CdAl4P4Se [R3m, #160] by MACE-MPA-0 (machine-learned potential) (remark: without LO-TO splitting) -> highest phonon wavenumber at q = 0 (without LO–TO splitting) 427 1/cm
Zr2AuAg [P4mm, #99] by AM05 -> electronic DOS in a window of about ±0.2 eV centered on the Fermi energy 0.546 states/eV per atom, ⟨v_F⟩ 4.817 10⁵ m/s
HfV4W [F-43m, #216], lattice fixed to that of TiV4W by PBEsol -> electronic DOS in a window of about ±0.2 eV centered on the Fermi energy 1.397 states/eV per atom
KAgAsCl6 [C2, #5] by HSE06 -> calculated E_g 0.00 eV
MnCr2Se4 [P-1, #2], (001) biaxial strain, ε_∥ = -3%, ε_⊥ = 0 by HSE06 -> net magnetic moment μ 0.00 μB/atom
SiSn [Pmna, #53] by TM -> electronic DOS in a window of about ±0.2 eV centered on the Fermi energy 0.083 states/eV per atom
AuBiOTe [Cmme, #67], under 3 GPa pressure by PET-MAD-S 1.6 (machine-learned potential) -> V/N 21.1 Å^3/atom
Zr4Mo4Al3Ga [Amm2, #38], -1.2% biaxial strain parallel to (001) by PET-OMat-S (machine-learned potential) -> V/N 18.0 Å^3/atom